Computed values

The (110) surface of zinc-blende SiGe (space group F-43m) (5.9 Å film, hydrogen-capped) was studied in DFT (PBE) (remark: doubtful: it includes the strain energy of another functional's geometry), where its surface energy relative to the bulk and H2 molecules equals 0.222 J/m².

a 3C-SiC(110) slab (space group F4̄3m) (H-terminated 18.6 Å slab) was studied in rSCAN (remark: doubtful: it includes the strain energy of another functional's geometry), where its surface energy relative to the bulk and H2 molecules equals -0.109 J/m².

Within DFT-LDA, a bct C(101) slab (space group I4/mmm) (H-terminated 6.5 Å slab) is found to have a surface energy relative to the bulk and H2 molecules of -0.732 J/m².

a tetragonal SnSi₂Ge₃(100) slab (space group I4̄m2) (H-terminated 8.1 Å slab) was studied in DFT-LDA (remark: doubtful: it includes the strain energy of another functional's geometry), where its surface energy relative to the bulk and H2 molecules equals 0.108 J/m².

an α-Sn(311) slab (H-terminated 12.0 Å slab) was studied in SevenNet-0 (machine-learned potential), where its surface energy relative to the bulk and H2 molecules equals 0.551 J/m².

The (001) surface of diamond cubic Si (space group Fd-3m) (9.6 Å film, hydrogen-capped) was studied in DFT-LDA, where its surface energy relative to the bulk and H2 molecules equals 0.353 J/m².

The (001) surface of diamond-cubic Ge (space group Fd-3m) (8.6 Å film, hydrogen-capped) was studied in DFT (PBE), where its surface energy relative to the bulk and H2 molecules equals 0.606 J/m².

Within DFT (PBEsol), a monoclinic ordered Ge₀.₇₅Si₀.₂₅(100) slab (space group C2/m) (H-terminated 6.5 Å slab) is found to have a surface energy relative to the bulk and H2 molecules of 0.304 J/m².

a monoclinic ordered Ge₀.₂₅Si₀.₇₅(010) slab (space group P2₁/m) (H-terminated 5.8 Å slab) was studied in SevenNet-0 (machine-learned potential), where its surface energy relative to the bulk and H2 molecules equals 0.031 J/m².

Within MACE-MPA-0 (machine-learned potential), a monoclinic ordered Sn₀.₂₅Si₀.₇₅(110) slab (space group C2/m) (H-terminated 3.9 Å slab) is found to have a surface energy relative to the bulk and H2 molecules of 0.115 J/m².

Within DFT-LDA, the (11-20) surface of SnSiGe2 (space group R3m) (4.2 Å film, hydrogen-capped) (remark: doubtful: it includes the strain energy of another functional's geometry) is found to have a surface energy relative to the bulk and H2 molecules of 0.114 J/m².